According to DFT (r2SCAN), an In atom (bonded to 6 O; 2.92 Å from the defect) at interstitial H (charge +1; as a hydroxyl; nearest metals Zn at 2.6 Å, Zn at 2.6 Å, Zn at 2.7 Å, In at 2.9 Å and Ga at 3.1 Å) in a-InGaZnO$_{4}$ (cooling rate 270 K/ps) (remark: such values missed their lab check, which had only other elements; a learned potential made the glass) has a C_Q(¹¹⁵In) of 310 MHz and an EFG asymmetry parameter η of 0.42.